reaction Ti(N(CH3)2)3(Cp)* + H* → Ti(N(CH3)2)3* + CpH* on Si-terminated C49-TiSi2(021) (axes a < c < b)
functional: harmonic transition-state theory on optB88-vdW//rev-vdW-DF2
remark: the same calculation in rev-vdW-DF2 missed its lab check on barriers; the path may rise further; only an estimate, as no saddle converged
lg(k_f/s⁻¹) at 200 °C, site-normalised, unit coverages: -3.6
lg(k_f/s⁻¹) at 300 °C, site-normalised, unit coverages: -0.4
lg(k_f/s⁻¹) at 400 °C, site-normalised, unit coverages: 1.8
lg(k_rev/s⁻¹) at 300 °C, site-normalised, unit coverages: -3.5

an O vacancy with 2 N in place of 2 O beside it near the interface of Al2O3 on Si(001), 0.2 Å into the amorphous Al2O3 from interface 1, the upper (001) face of Si against Al2O3
functional: DFT (r2SCAN)
remark: one site in one model; includes a wider rearrangement of the stack; its rebonding leaves an atom further out short of a bond; the same calculation in HSE06 missed its lab check
(+1/-2) charge transition level above the Si VBM: 0.07 eV

single H atom inserted into amorphous W64B20N16, in one cell, at the most stable site, with nearby atoms W 1.83, W 1.85, W 1.89 Å away, without zero-point energy
functional: PBEsol on rescaled r2SCAN geometries
remark: not checked against measurements; a learned potential made the glass
E_sol (most stable site, per atom, vs. H2 gas): -0.22 eV

RhCl on the Si-terminated RhSi(011) surface (MnP type, axes b < a < c) with a precoverage of 3.8 Cl per nm², 1.58 nm² cell
functional: rev-vdW-DF2
remark: this method missed its lab check on clean surfaces
formation energy E_f with respect to solid rhodium and gaseous HCl and H2: -0.72 eV

protonolysis reaction ScBr3 + HN(CH3)2 → Sc(N(CH3)2)Br2 + HBr in the gas phase
functional: collision-limit rate theory on r2SCAN-D4//ωB97X-D3(BJ)
remark: the same calculation in ωB97M-V missed its lab check on rates; no saddle was found, and the real rate may be far lower; the pair may be trapped as a complex
base-10 logarithm of an upper limit to the limiting high-pressure rate constant k_∞ in cm³ molecule⁻¹ s⁻¹ at 100 °C: -21.0
base-10 logarithm of an upper limit to the limiting high-pressure rate constant k_∞ in cm³ molecule⁻¹ s⁻¹ at 200 °C: -18.7
base-10 logarithm of an upper limit to the limiting high-pressure rate constant k_∞ in cm³ molecule⁻¹ s⁻¹ at 300 °C: -17.2
base-10 logarithm of an upper limit to the limiting high-pressure rate constant k_∞ in cm³ molecule⁻¹ s⁻¹ at 400 °C: -16.1

amorphous In-Zn oxide (In:Zn = 1:5), O atom (bonded to 4 Zn; 3.02 Å from the defect) at an O vacancy holding one H (charge -1; as H on metal; the missing O was bonded to 4 Zn; nearest metals Zn at 1.9 Å, Zn at 1.9 Å, Zn at 2.0 Å, Zn at 2.5 Å and In at 3.0 Å)
functional: DFT (r2SCAN)
remark: not checked against measurements; a learned potential made the glass; it may ionize in a larger cell; metals trap two of the electrons, and in HSE06 such forms are almost never as stable as charge +1; without the cell's charged background, about 0.2 eV higher per unit of positive charge; with the core hole its sign may differ
initial-state oxygen 1s core-electron binding energy minus its mean value in the film without defects: 0.51 eV
initial-state O 1s core-level shift (CLS) from the same atom's binding energy in the pristine structure: 0.19 eV

monoclinic Ga2O3, (Ti_Ga + H_i) complex, charge +1, spin 1/2, on the Ga site with 6 O at a mean 2.00 Å, about C1 symmetry, nucleus: Ti with 6 O at 1.95 to 2.21 Å, part of the defect and with the most spin
functional: PBEsol on HSE06 geometries
remark: not checked against measurements
e²qQ/h of ⁴⁷Ti: -26.4 MHz

monoclinic ZrO2, Se_O center, charge -1, spin 1/2, on the O site with 3 Zr at a mean 2.09 Å, about C1 symmetry, nucleus: Zr with 7 O at 2.06 to 2.29 Å, 3.13 Å from the atom with the most spin
functional: DD-PBE0 on HSE06 geometries
Voronoi spin population of the atom: 0.171 electrons

Ru(0001), with a quarter layer of O in hcp hollows (2×2), band of the Al-C stretch of CH3 bonded to Al and Ru (mixed with the Al-O stretch of O bonded to Al and three Ru; the higher in wavenumber of 2 such; one mode per cell) at the reacting site after the step AlMe3 → AlMe2* + Me*, 1.0 nm² cell
functional: rev-vdW-DF2
remark: the product may have lower forms
avg. bond length (stretching bonds): 2.004 Å

amorphous oxide of Ga and Zn in the atomic ratio 5:1, O atom (bonded to 3 Ga; 3.09 Å from the defect) at interstitial H (charge -1; as a hydroxyl; nearest metals Ga at 2.4 Å, Ga at 2.5 Å, Ga at 2.8 Å, Ga at 3.0 Å and Ga at 3.2 Å)
functional: DFT (r2SCAN)
remark: not checked against measurements; a learned potential made the glass; metals trap two of the electrons; includes a lasting rearrangement of the glass; without the cell's charged background, about 0.2 eV higher per unit of positive charge; with the core hole its sign may differ
initial-state oxygen 1s core-electron binding energy minus its mean value in the film without defects: -0.12 eV
initial-state O 1s core-level shift (CLS) from the same atom's binding energy in the pristine structure: 0.17 eV

dissociation of adsorbed HCOOH to adsorbed HCO and OH on the Mo(110) surface with N(CH3)2 preadsorbed at a coverage of 4.5 nm⁻², 1.12 nm² cell
functional: r2SCAN+rVV10//rev-vdW-DF2
remark: the same calculation in rev-vdW-DF2 missed its lab check on clean surfaces' barriers; the layer rearranges into a higher form than its reference, and a lower one may exist; any barrier to entering the layer is left out
TS energy vs. gas-phase reactant: -0.74 eV

4H-SiC [P6_3mc], Ir_Si center, 4H polytype, charge -2, spin 3/2, on the hexagonal site of Si, about C3v symmetry, nucleus: Si with 4 C at 1.83 to 1.90 Å, 3.07 Å from the atom with the most spin, mean of 6 alike
functional: hybrid DFT (HSE06)
Voronoi spin population of the atom: 0.047 electrons
net s-electron spin within the atom's projector augmented-wave sphere: 0.002 electrons
site-projected net spin of p character (PAW sphere): 0.002 electrons
integrated d spin density inside the atomic PAW sphere: 0.013 electrons

Si(OH)3–CH3 + H3O⁺(aq) (Si–C acid hydrolysis, low-k OSG cluster model), no further explicit waters, etchant at 1 mol/L, direct path with no adduct
functional: LC-ωPBE-D3(BJ)/SMD//B3LYP-D4
remark: this method missed its lab check; a structure keeps a stray imaginary mode; with so few waters the separated reactants lie too high, so the etchant seems too reactive
relative Gibbs energy of the pre-reactive complex (25 °C, separated reactants as zero): -8.8 kJ/mol

elementary step Si2H6* → SiH3SiH2* + H* on the Si termination of tetragonal MoSi2(112) at 5.6 nm⁻² I precoverage, 1.24 nm² cell
functional: RPBE//rev-vdW-DF2
remark: the barrier may be far too high, as the path may not begin at the reactant's lowest pose; the surface itself rearranges; the layer rearranges into a higher form than its reference, and a lower one may exist; the search may have missed a lower arrangement of the layer
TS energy vs. gas-phase reactant: 1.91 eV
difference in gas-referenced transition-state energy between the covered and clean surfaces (covered − clean): 1.23 eV

stepped Ir(100) surface with a single Sb adatom at a close-packed step
functional: transition-state theory on RPBE with r2SCAN+rVV10's prefactor
remark: the same calculation in r2SCAN+rVV10 missed its lab check on barriers
terrace hopping rate per path at 25 °C: 0.00010 s⁻¹
terrace hopping rate per path at 100 °C: 0.20 s⁻¹
terrace hopping rate per path at 250 °C: 1100 s⁻¹
terrace hopping rate per path at 400 °C: 140000 s⁻¹

otherwise clean Ge(001)-(2×1) surface, reaction B(C2H5)2* → BC2H5* + H* + C2H4(g) (β-hydride elimination; the group's β H atom goes to a surface Ge atom that is three or more bonds from its site) at the two atoms of one dimer (Ge-B(C2H5)2 and Ge-H), 2.56 nm² cell
functional: r2SCAN+rVV10
remark: its electronic state is in doubt; the saddle covers only part of the step
transition-state interatomic distance of the H–Ge bond made in the reaction: 1.62 Å
transition-state interatomic distance of the C–H bond broken in the reaction: 1.72 Å
R(B-C) in the transition-state geometry, shorter of the two bonds broken: 1.58 Å
R(B-C) in the transition-state geometry, longer of the two bonds broken: 2.09 Å
lower bound on ν‡ (imaginary mode, absolute value): 847 cm-1

SiBrI2* dissociation to SiI2* + Br* over Si-terminated HfSi(210) (lattice constants b < c < a)
functional: rev-vdW-DF2
remark: this method missed its lab check; the saddle is mainly another motion than the bond's breaking; further bonds break past the saddle
E_a from the adsorbed reactant: 0.05 eV

fluorinated m-HfO2(-111) at a coverage of 18.3 F atoms nm⁻², F atom (bonded to H, and to Hf of the surface; donating an H bond to F) of intact adsorbed HF, coverage 0.76 per nm²
functional: HSE06 ΔSCF on r2SCAN+rVV10 geometries
remark: its lab check passed, but had no case like this; the surface is metastable, as it has a lower form; a bond of the surface opens
E_B(F 1s) (adsorbate-free surface E_vac = 0, calibrated to one experimental line): 693.69 eV

O vacancy with added F near the SiO2/Si(001) interface (model 3), 0.3 Å into the Si from interface 1
functional: DFT (r2SCAN)
remark: one site in one model; not checked against measurements
energy change on passivation, with atoms exchanged with F2 molecules and the Fermi level at the centre of the silicon band gap (negative if energy is released): -3.89 eV
HF passivation energy E_pass with 1/2 H2 evolved (E_F = E_v + E_g/2 of Si, exothermic if negative): -1.08 eV

Ga dangling bond with three N back-bonds where Si replaces the Ga, near the Si3N4/Al0.25Ga0.75N interface on the polar faces, 0.6 Å into the Al0.25Ga0.75N from interface 1, the metal face, (0001), of Al0.25Ga0.75N against Si3N4
functional: HISS
remark: one site in one model; shallow levels aren't counted; the defect moves or rebonds away from this site
thermodynamically stable charge state for E_F at the Al0.25Ga0.75N valence band maximum: 2 e
thermodynamically stable charge state at E_F = E_CBM in Al0.25Ga0.75N: 0.00 e

a-In–Ga–Zn–O with cation ratio In:Ga:Zn = 1:4:1, O atom (bonded to 3 Ga and 1 Zn; 3.77 Å from the defect) at an O vacancy holding two H (charge +2; as one H on metal and a hydroxyl; the missing O was bonded to 2 Ga and 1 Zn; nearest metals Ga at 1.8 Å, Ga at 1.9 Å, Zn at 2.6 Å, Ga at 2.9 Å and Ga at 3.7 Å)
functional: HSE06 on r2SCAN geometries
remark: such values missed their lab check; a learned potential made the glass
¹⁷O quadrupole coupling constant (C_Q): -3.82 MHz

F-terminated m-ZrO2(-111) (18.0 F nm⁻²), top Zr atom (originally bonded to 6 F; already out on the surface, 6.4 Å from its lattice site) carrying 1 Me2amd (the surface has 1 F fewer; Me2amd = N,N'-dimethylacetamidinate), in a rebuilt form of the surface, 1.33 nm² cell
functional: r2SCAN+rVV10
remark: includes a rearrangement of the surface; the surface has many rebuilt forms, and lower ones may exist; the surface is metastable, as it has a lower form
q_Bader(Zr): 2.71 e
net Bader charge of all ligands: -0.40 e
Δz of the Zr atom (positive outward): -0.45 Å
shortest bond length between the Zr atom and the surface: 2.13 Å
residual coordination number of the Zr atom to the surface: 3

Mo2C [Pbcn], interstitial Ag
functional: DFT (r2SCAN)
Bader charge on Ag: -0.33 e
μ(Ag): 0 Bohr magnetons
V_rel: 18.8 Å³
minimum Ag-C distance: 2.37 Å
minimum Ag-Mo distance: 2.45 Å

OH/H-terminated Si(100)-(2×1) (one of each per dimer, all OH on the same side of the dimer row), C atom (in a molecule with no bond to the surface; bonded to H, 2 C and Hf; one of 5 alike) of intact adsorbed HfCp(NMe2)3, coverage 0.85 per nm²
functional: r2SCAN ΔSCF on r2SCAN+rVV10 geometries
remark: not checked against measurements; the surface is metastable, as it has a lower form
C 1s XPS chemical shift vs. C bonded to H, 2 C and Hf in the free HfCp(NMe2)3 molecule: -0.23 eV
initial-state part of the C 1s shift (relative to C bonded to H, 2 C and Hf in gaseous HfCp(NMe2)3): 0.69 eV
core-hole screening contribution to the C 1s shift relative to C bonded to H, 2 C and Hf in gaseous (C5H5)Hf(NMe2)3: -0.92 eV

zinc-blende ZnSe [F-43m], P on Zn's site, charge +1, no free-carrier scattering, 1e20 defects/cm³
functional: PBEsol (partly with r2SCAN force constants) + T-matrix and Boltzmann transport
remark: the same calculation in r2SCAN missed its lab check on dopants that give free carriers; from a small supercell, whose images affect the defect strongly
mean phonon-defect scattering rate at 0.5 THz (mass perturbation only): 0.0054 ns⁻¹
mean phonon-defect scattering rate at 1 THz (mass perturbation only): 0.12 ns⁻¹
mean phonon-defect scattering rate at 1.5 THz (mass perturbation only): 1.1 ns⁻¹
mean phonon-defect scattering rate at 2 THz (mass perturbation only): 8.0 ns⁻¹
mean phonon-defect scattering rate at 3 THz (mass perturbation only): 27 ns⁻¹

SiO2 on Si0.75Ge0.25(001) strained to the silicon lattice, Si dangling bond (backed by two Si and one Ge, a centre of the Pb family) near the interface, 0.9 Å into the Si0.75Ge0.25 from interface 1, total charge -1, reaction: Si-H → bare Si + H in a nearby bond
functional: DFT (r2SCAN)
remark: one path at one site in one model; the bonds that change differ from those named; the products have a lower arrangement; the same calculation in HSE06 missed its lab check
energy of the final state relative to the neutral passivated site alone and an electron at the conduction edge of Si0.75Ge0.25: 2.60 eV

NbC [Fm-3m], N_i center, most stable site, N next to 1 C
functional: DFT (r2SCAN)
remark: rough, from a coarse k-mesh
V_rel: 10.9 Å³

a-In–Ga–Zn–O with cation ratio In:Ga:Zn = 1:1:4, O atom (bonded to 1 In, 1 Ga and 2 Zn; 3.66 Å from the defect) at interstitial H (charge -1; as a hydroxyl; nearest metals Zn at 2.5 Å, Zn at 2.5 Å, Zn at 2.5 Å, Zn at 2.8 Å and Ga at 3.2 Å)
functional: LAK on r2SCAN geometries
remark: such values missed their lab check; a learned potential made the glass; it may ionize in a larger cell; metals trap two of the electrons, and in HSE06 such forms are almost never as stable as charge +1
¹⁷O quadrupole coupling constant (C_Q): 3.88 MHz

Sn/MgO(100) (single adatom, bare surface)
functional: r2SCAN+rVV10
remark: this method missed its lab check on metal adatoms
adatom adsorption energy, E_ads = E(slab+atom) − E(slab) − E(atom): -1.517 eV

wurtzite GaN [P63mc], interstitial Ta, charge +3, no free-carrier scattering, 1e20 defects/cm³
functional: r2SCAN + T-matrix and Boltzmann transport
remark: this method missed its lab check on dopants that give free carriers; the defect's scattering is probably a little low
lattice thermal conductivity perpendicular to the c axis at room temperature: 51.8 W/m·K
κ_ph(300 K) along c: 40.1 W/m·K

amorphous GeS2, reaction Ge-S + HCl → Ge-Cl + H-S of one molecule with one Ge-S bond, at one 2.21 Å bond picked as typical, with the attacked Ge bonded to 4 S, and the leaving S to 2 Ge at an angle of 98° to the bond
functional: r2SCAN on r2SCAN+rVV10 geometries
remark: the same calculation in r2SCAN+rVV10 missed its lab check on reaction energies; a learned potential made the glass; other bonds change too
Δ_rE relative to the infinitely separated molecule and glass, negative if exoergic: 0.33 eV

sellaite (MgF2), Pt_i center, with the pure elements as reservoirs
functional: r2SCAN with HSE06 band edges
remark: a lower state may be missing; not checked against measurements
ΔH_f (E_F = E_VBM + E_g/2): 6.86 eV
most stable charge state with the Fermi level at midgap: 1 e